With DFT (PBEsol), we obtain for the (1 0 0) surface of perovskite GdCrO3 (11.0 Å thick film) (remark: not the ground state) a magnetic moment of 2.00 μ_B/atom.